Computed values

NiCuBe₃Zn in R3m; r2SCAN; resistivity at 300 K of a square wire 8 nm wide in r2SCAN: 20.8 μΩ cm
PdTl in P6/mmm; r2SCAN; resistivity at 300 K of a square wire 8 nm wide in r2SCAN: 15.4 μΩ cm